Simulation summary

layered hexagonal (held flat) GaN with Ca on 4.17% of the cation sites and Sn on 4.17% of the cation sites, stress-free, one quasi-random Ga44Ca2Sn2N48 cell by DFT-LDA (remark: not checked against measurements) → lattice parameter a 3.324 angstrom, lattice constant c 4.663 angstrom
layered hexagonal (held flat) Al0.75Sc0.25N with Hf on 2.08% of the cation sites and C on 2.08% of the anion sites, stress-free, one quasi-random Al35Sc12HfCN47 cell by DFT-LDA (remark: not checked against measurements) → lattice parameter a 3.386 angstrom, lattice constant c 4.222 angstrom